Calculated properties

With MACE-MPA-0 (machine-learned potential), we obtain for Rh4NiAu (P4/mmm, No. 123) an energy of formation of 0.1 eV/atom.
With GGA-PBEsol, we obtain for ordered Hf0.5Zr0.5TiNbN3 (Amm2, No. 38) (remark: doubtful: it relaxed to a cell whose proportions differ from the given one's by over 8%) an energy of formation of -1.6 eV/atom.
With GGA-PBEsol, we obtain for SnGeC4 (P3m1) an energy of formation of 1.0 eV/atom.
Calculations on NbAu3 (P4/mmm, No. 123) with r²SCAN yield an energy of formation of -0.1 eV/atom.
With MS-B86bl, we obtain for Ru3Sb (P63/mmc) an energy of formation of 0.2 eV/atom.
With r²SCAN, we obtain for SrCu3 (R-3m, No. 166) an energy of formation of -0.1 eV/atom.
With GGA-PBEsol, we obtain for ordered In0.8Al0.2Sb0.4P0.6 (Cm, No. 8) an energy of formation of -0.2 eV/atom.
With DFT-LDA, we obtain for In2CO (R-3m) an energy of formation of -0.1 eV/atom.
With vdW-DF-C09, we obtain for BaCu2AlS4 (I-42m, No. 121) an energy of formation of -1.1 eV/atom.
Calculations on Ti3Ge (Pm-3m, No. 221) with r²SCAN yield an energy of formation of -0.4 eV/atom.
With GGA-PBEsol, we obtain for LaZr2N3 (I4/mmm, No. 139) an energy of formation of -1.6 eV/atom.
Calculations on ordered YIn1.5Ga1.5N4 (P3m1, No. 156) with GGA-PBEsol yield an energy of formation of -0.5 eV/atom.
With DFT-LDA, we obtain for BaCuAgVS4 (C2, No. 5) (remark: doubtful: it includes the strain energy of another functional's geometry) an energy of formation of -0.9 eV/atom.
With r²SCAN, we obtain for MoGeO2 (R-3m, No. 166) an energy of formation of -1.3 eV/atom.
With GGA-PBEsol, we obtain for V5RhZn2 (P-4m2, No. 115) an energy of formation of -0.1 eV/atom.
With SevenNet-l3i5 (machine-learned potential), we obtain for Na2KPdCl5F (Cm, No. 8) an energy of formation of -1.4 eV/atom.
Calculations on GaAl4N5 (I4/m) with r²SCAN yield an energy of formation of -1.2 eV/atom.
Calculations on RuNi2Al2Ge (I4/mmm, No. 139) with r²SCAN yield an energy of formation of -0.5 eV/atom.
With GGA-PBEsol, we obtain for Cs2PdPt2Se4 (Fmmm, No. 69) an energy of formation of -0.7 eV/atom.
With PET-OMat-S (machine-learned potential), we obtain for Ag2CdVS2Te2 (Fmm2) an energy of formation of -0.3 eV/atom.
With DFT-LDA, we obtain for ordered Sn0.5Ge0.5Se2 (Cmmm, No. 65) an energy of formation of 0.0 eV/atom.
Calculations on PbZnSnS3 (P3m1, No. 156) with PET-OMat-S (machine-learned potential) (remark: doubtful: it relaxed to a cell whose proportions differ from the given one's by over 8%) yield an energy of formation of -0.5 eV/atom.
With GGA-PBEsol, we obtain for TaGe2 (P4/nmm, No. 129) an energy of formation of -0.2 eV/atom.
Experimentally, AgNCO (P21/m) has a formation enthalpy of -22.8 kcal/mol (cyanate, 298 K). Calculations on AgNCO (P21/m, No. 11) with r²SCAN (remark: doubtful: it includes the strain energy of another functional's geometry) yield an energy of formation of -0.3 eV/atom.